cubic cobalt disilicide (CoSi$_{2}$) [Fm$\bar{3}$m, No. 225], freestanding 0.82 nm thick membrane with (111) surface orientation, made, 8 atomic layers, both faces Si-terminated and cut 1.53 Å above the next Si layer, 300 K, current along [10-1] | r²SCAN (remark: not checked against measurements) | G$_{ball}$/W (ΔE$_{F}$ = -0.2 eV) 7.66 G₀/nm | G$_{ball}$/W (ΔE$_{F}$ = -0.1 eV) 6.90 G₀/nm | G$_{ball}$/W (ΔE$_{F}$ = +0.1 eV) 6.40 G₀/nm | G$_{ball}$/W (ΔE$_{F}$ = +0.2 eV) 6.96 G₀/nm
Cu [Fm-3m], free-standing 3.1 nm thick (111) film, 15 atomic layers, with 9 F atoms/nm² adsorbed in an ordered layer on the top face, 300 K, current along [10-1] | RPBE on rescaled r2SCAN geometries (remark: not checked against measurements) | width-normalised Sharvin conductance G$_{Sh}$/W 36.5 G₀/nm | Sharvin conductance per unit area 0.889 ×10¹⁵ S/m² | bulk-normalized ballistic conductance per area 0.795 | electrical conductivity normalized to the bulk value for the same constant relaxation time 0.647 | G$_{bal}$/G$_{bal}$,clean along the same crystal direction 0.802
orthorhombic nickel monosilicide (NiSi) [Pnma, No. 62], freestanding 0.67 nm thick membrane with (010) surface orientation, made, 4 atomic layers, with 3.5 F atoms/nm² adsorbed in an ordered layer on the top face, 300 K, current along [100] | PBEsol on rescaled r2SCAN geometries (remark: not checked against measurements) | width-normalised Sharvin conductance G$_{Sh}$/W 4.61 G₀/nm | Sharvin conductance per unit area 0.537 ×10¹⁵ S/m² | bulk-normalized ballistic conductance per area 0.821 | electrical conductivity normalized to the bulk value for the same constant relaxation time 0.496 | G$_{bal}$/G$_{bal}$,clean along the same crystal direction 0.779
cubic iridium (Ir) [Fm$\bar{3}$m, No. 225], freestanding 0.67 nm thick membrane with (111) surface orientation, made, 3 atomic layers, with 7.8 H atoms/nm² adsorbed in an ordered layer on the top face, 300 K, current along [1-21] | r²SCAN (remark: not checked against measurements) | G$_{ball}$/W (ΔE$_{F}$ = -0.2 eV) 14.5 G₀/nm | G$_{ball}$/W (ΔE$_{F}$ = -0.1 eV) 14.0 G₀/nm | G$_{ball}$/W (ΔE$_{F}$ = +0.1 eV) 13.4 G₀/nm | G$_{ball}$/W (ΔE$_{F}$ = +0.2 eV) 14.3 G₀/nm
cubic molybdenum (Mo) [Im$\bar{3}$m, No. 229], freestanding 1.78 nm thick membrane with (110) surface orientation, made, 8 atomic layers, with 7.1 N atoms/nm² adsorbed in an ordered layer on the top face, 300 K, current along [001] | PBEsol on rescaled r2SCAN geometries (remark: not checked against measurements) | G$_{ball}$/W (ΔE$_{F}$ = -0.2 eV) 22.3 G₀/nm | G$_{ball}$/W (ΔE$_{F}$ = -0.1 eV) 21.7 G₀/nm | G$_{ball}$/W (ΔE$_{F}$ = +0.1 eV) 20.4 G₀/nm | G$_{ball}$/W (ΔE$_{F}$ = +0.2 eV) 22.2 G₀/nm
hexagonal molybdenum phosphide (MoP) [P$\bar{6}$m2, No. 187], freestanding 1.43 nm thick membrane with (0001) surface orientation, made, 9 atomic layers, both faces Mo-terminated, 300 K, current along [11-20] | PBEsol + non-self-consistent spin-orbit coupling on rescaled r2SCAN geometries (remark: not checked against measurements) | G$_{ball}$/W (ΔE$_{F}$ = -0.2 eV) 13.6 G₀/nm | G$_{ball}$/W (ΔE$_{F}$ = -0.1 eV) 12.5 G₀/nm | G$_{ball}$/W (ΔE$_{F}$ = +0.1 eV) 10.6 G₀/nm | G$_{ball}$/W (ΔE$_{F}$ = +0.2 eV) 11.0 G₀/nm
NiAl [Pm-3m], free-standing 1.29 nm thick (100) film, 9 atomic layers, both faces Al-terminated, with 6.1 N atoms/nm² adsorbed in an ordered layer on the top face, 300 K, current along [010] | RPBE on rescaled r2SCAN geometries (remark: not checked against measurements) | width-normalised Sharvin conductance G$_{Sh}$/W 13.7 G₀/nm | Sharvin conductance per unit area 0.812 ×10¹⁵ S/m² | bulk-normalized ballistic conductance per area 0.841 | electrical conductivity normalized to the bulk value for the same constant relaxation time 0.706 | G$_{bal}$/G$_{bal}$,clean along the same crystal direction 0.850
cubic platinum (Pt) [Fm$\bar{3}$m, No. 225], freestanding 2.26 nm thick membrane with (111) surface orientation, made, 10 atomic layers, 300 K, current along [1-21] | PBEsol + non-self-consistent spin-orbit coupling (remark: not checked against measurements) | G$_{ball}$/W (ΔE$_{F}$ = -0.2 eV) 45.3 G₀/nm | G$_{ball}$/W (ΔE$_{F}$ = -0.1 eV) 47.5 G₀/nm | G$_{ball}$/W (ΔE$_{F}$ = +0.1 eV) 38.0 G₀/nm | G$_{ball}$/W (ΔE$_{F}$ = +0.2 eV) 34.8 G₀/nm